Computed values

Calculations on BaCr2O7 (barium dichromate) [C2/c] with r2SCAN+U yield a magnetization M of 0.00 μB/atom.
With r2SCAN meta-GGA, we obtain for AsCuSe [Pmn21] a magnetization M of 0.00 μB/atom.
With DFT (PBEsol), we obtain for Bi3La4Te [I4/mmm] a magnetization M of 0.00 μB/atom.
With r2SCAN+rVV10, we obtain for NaZn2GaTe4 [I-42m] a magnetization M of 0.00 μB/atom.
With DFT (PBEsol), we obtain for Hf3O [R-3c] a magnetization M of 0.00 μB/atom.
Calculations on NiRh2Zn3 [P-3m1] with r2SCAN meta-GGA yield a magnetization M of 0.00 μB/atom.
With r2SCAN meta-GGA, we obtain for PbIr2O6 [P-31m] a magnetization M of 0.22 μB/atom.
Calculations on CoPtAsO6 [P-31c] with r2SCAN+U (remark: the magnetic order is undecided) yield a magnetization M of 0.44 μB/atom.